Computed values

## vacant O site with 2 N occupying 2 adjacent O sites, near the amorphous HfO2/amorphous In2O3 interface, within non-crystalline In2O3, 1.3 Å from interface no. 1
r²SCAN results
remark: one site in one model; a metastable level in HSE06; the glass itself may hold the carrier; a nearby site is lower; a lower state of another sort isn't counted; the same calculation in HSE06 missed its lab check
thermodynamic charge-state transition energy (+4/+3) measured from the valence band top of amorphous In2O3: 0.87 eV